Calculated properties

Crystal	Symmetry	Method	Result
Rb3Ho2SbTe6	C2/m	r2SCAN+rVV10	electron m* at 5° relative to the a–b plane normal 0.83 m0; electron effective mass along a direction 5° from [100] 1.6 m0; electron effective mass along b 2.3 m0
TlNpH2F8	P-1	r2SCAN+rVV10	electron effective mass along a direction 10° from [001] 43 m0